DFT results

formula  system  functional  remark  result
oxygen vacancy with incorporated hydrogen near the interface between amorphous La2O3 and the amorphous SiO2 beneath it  d_int = 0.3 Å (in a-SiO2, from interface #1)  r2SCAN  one site in one model; a metastable level in HSE06; includes a wider rearrangement of the stack; its depth differs with its charge; the same calculation in HSE06 missed its lab check  transition level above valence band of amorphous La2O3 (0/-1) 2.83 eV
an O vacancy with added 2 F near the interface of amorphous La2O3 on amorphous HfO2  0.5 Å into the amorphous HfO2 from interface 1  HSE06  one site in one model; includes a wider rearrangement of the stack; involves a charge at which the stack's own anions bond to each other; its depth differs with its charge; this method missed its lab check  transition level above valence band of amorphous La2O3 (+3/+2) 1.07 eV; transition level above valence band of amorphous La2O3 (+2/0) 1.28 eV